DFT results

At the r²SCAN + transition-state theory with r²SCAN vibrations level, a silicon vacancy in tetragonal tungsten silicide (WSi2) [I4/mmm, No. 139] (remark: this method missed its lab check on diffusion in compounds) shows a log10 of the defect diffusivity in the basal plane in cm²/s at 300 °C of -7.8.